Computed values

cubic SnSrO3 in Pm-3m | QSGW | calculated band gap: 5.10 eV [observed: SnSrO3 (orthorhombic perovskite, Pnma): band gap 4.27 eV (indirect)]